Task: estimate the DFT (r2SCAN) result for TaWCo3Cu [R3m, rhombohedral] (-0.5% biaxial strain in the (0001) plane).
Answer: D(E) averaged from about 0.2 eV below to about 0.2 eV above EF 1.246 states/eV per atom

Q: What does revTPSS give for hafnium(IV) selenide (HfSe2) [P6_3/mmc, hexagonal] (remark: doubtful: it includes the strain energy of another functional's geometry)?
A: The ΔHf is -1.20 eV per atom.

Q: What does PET-OMAD-S (machine-learned potential) give for ordered Ge1.5Si1.5N4 [R3, rhombohedral] (-0.75% uniaxial strain along [0001])?
A: The energy relative to the unstrained structure is 0.732 meV atom⁻¹ and the uniaxial stress (tension positive) is -3.102 GPa.

Task: estimate the DFT (r2SCAN) result for Zn2SnGeO6 [R3] (+2% biaxial strain in the (0001) plane).
Answer: volume 10.6 Å3/atom

Q: What does DFT-PBEsol give for Sc2TaVO8 [I-4, tetragonal] (-1% biaxial strain in the (001) plane)?
A: The volume is 10.4 Å3/atom.

Task: estimate the Stillinger-Weber (force field) result for ordered HgS0.375Se0.375Te0.25 [P3m1, trigonal].
Answer: Hill-averaged shear modulus GH 17.56 GPa, isotropic Young's modulus in the Voigt–Reuss–Hill (VRH) scheme 47.39 GPa, C11 74.19 GPa, C12 41.42 GPa, C13 39.32 GPa and C33 85.15 GPa

Task: estimate the HSE06@PBE result for Cs2PbSnBr6 [Fm-3m, cubic] (+0.8% uniaxial strain along [001]).
Answer: computed electronic band gap 1.49 eV

Q: What does DFT (r2SCAN) give for delta′-niobium mononitride?
A: The mass density is 8.217 g/cm³, the mean nearest-neighbor separation is 2.232 Å, the unit cell dimension a is 2.922 Å, the unit-cell edge length c is 5.842 Å and the minimum nearest-neighbour distance for Nb is 2.232 Å.
Experimentally, it has a = 2.97, c = 5.55 Å (δ'). Experimentally, NbN (NaCl type, Fm-3m) has a density of 8.371 g/cm³ (298 K, theoretical, from lattice constants).

Task: estimate the DFT-PBE result for AgIn [P-6m2, hexagonal] (+2% biaxial strain in the (11-20) plane).
Answer: D(E) averaged from about 0.2 eV below to about 0.2 eV above EF 0.300 states/eV per atom, mean magnitude of the group velocity on the Fermi surface 11.62 10⁵ m/s and average of the two in-plane principal stresses (tension taken as positive) 0.690 GPa

Task: estimate the r2SCAN+rVV10 result for ordered W0.5Mo0.5Se1.75Te0.25 [Pm, monoclinic] (+2% biaxial strain in the (001) plane).
Answer: computed electronic band gap 0.64 eV

Task: estimate the DFT-PBE result for Ti4NiCu3Al4 [Pm, monoclinic] (-0.75% biaxial strain in the (001) plane).
Answer: unit cell dimension a 4.937 Å, unit cell dimension b 8.006 Å, unit-cell edge length c 4.992 Å, mass density 5.246 g/cm³, mean nearest-neighbor separation 2.536 Å and smallest first-neighbour distance of copper 2.388 Å

Task: estimate the revPBE result for CoPtNi2Si4 [P2_1/m, monoclinic] (+1.6% biaxial strain in the (001) plane).
Answer: D(E) averaged from about 0.4 eV below to about 0.4 eV above EF 0.309 states/eV per atom